Within HSE06 hybrid DFT, a (100) film of TiCoPtGa (about 10 Å thick, with Al for the outermost Ga) is found to have a density of states within about 0.2 eV of the Fermi level of 0.498 states/eV per atom.
Within DFT-LDA, the (100) surface plane of Ge2TiZr2 (space group P4/mbm) (10.4-Å-thick slab) is found to have a density of states within about 0.2 eV of the Fermi level of 1.212 states/eV per atom.
RhV7 (space group I4/mmm) was studied in DFT (PBEsol), where its density of states within about 0.2 eV of the Fermi level equals 0.842 states/eV per atom, its shear modulus (Hill average) equals 77.45 GPa, its Young's modulus (Hill average) equals 207.7 GPa, its elastic constant C11 equals 308.9 GPa, its elastic constant C12 equals 193.5 GPa and its elastic constant C13 equals 149.0 GPa.
The (11-20) surface plane of Ag2Au3In (space group P-6m2) (8.9-Å-thick slab) was studied in r²SCAN+SOC, where its density of states within about 0.2 eV of the Fermi level equals 0.321 states/eV per atom.
The (110) surface plane of Heusler AlCo2Zr (10.6-Å-thick slab) was studied in DFT-LDA (remark: doubtful), where its density of states within about 0.2 eV of the Fermi level equals 0.676 states/eV per atom.
Within HSE06 hybrid DFT, the (100) surface of Au3Ag5 (space group I-4m2) (6.1 Å film) is found to have a density of states within about 0.2 eV of the Fermi level of 0.299 states/eV per atom.
Within r2SCAN meta-GGA, the (10-10) surface plane of Hf3In3Ti2 (space group P63/mcm) (14.2-Å-thick slab) is found to have a density of states within about 0.2 eV of the Fermi level of 1.161 states/eV per atom.
Within HSE06 hybrid DFT, Fe2LaNP (space group Cmcm) is found to have a density of states within about 0.2 eV of the Fermi level of 0.403 states/eV per atom.